First-principles data

- ordered Hf0.5Zr0.5O2 [Pc], Sr-W pair (Sr(Hf)–W(Hf)), polar orthorhombic phase, Hf and Zr in alternate (001) planes, charge +1, spin 1/2, about C1 symmetry, nucleus: W with 7 O at 1.77 to 2.30 Å, part of the defect, 3.77 Å from the atom with the most spin: hybrid DFT (HSE06) (remark: transition-metal guests' couplings missed their lab check; this charge is never the stable one; the isotropic part lacks core polarization; in a test radical the isotropic part was over 25% off the all-electron value) axial ¹⁸³W hyperfine coupling b (A∥ = a + 2b) 0.04 MHz